Q: What does r2SCAN+D3(BJ) give for rock-salt GaN in Fm-3m (remark: doubtful: it includes the strain energy of another functional's geometry)?
A: The E − E_WZ is 387.6 meV atom⁻¹.

Q: What does rSCAN give for rock-salt aluminium nitride?
A: The E − E_WZ is 176.7 meV atom⁻¹.

Task: estimate the PBE+D3(BJ) result for ZnO in P63/mmc.
Answer: E − E_WZ 264.8 meV atom⁻¹

Q: What does DFT (PBE) give for BN (boron nitride) in P63/mmc, hexagonal (remark: doubtful: it includes the strain energy of another functional's geometry)?
A: The E − E_WZ is 1749 meV atom⁻¹.

Q: What does DFT (PBE) give for zinc-blende indium(III) nitride?
A: The E − E_WZ is 9.48 meV atom⁻¹.

Task: estimate the DFT (LDA) result for rock-salt cadmium(II) sulfide in Fm-3m, cubic (remark: doubtful: it includes the strain energy of another functional's geometry).
Answer: E − E_WZ 71.03 meV atom⁻¹